RPBE + dilute-defect thermodynamics run on Al6Re in Cmcm, 0.2 at.% excess Al (remark: the same calculation in r2SCAN missed its lab check on diffusion in compounds; a lower path may exist; may not be converged with the cell's size) finished: effective activation energy at 300 °C of diffusion by the Re vacancy, formation plus migration (along b) = 4.00 eV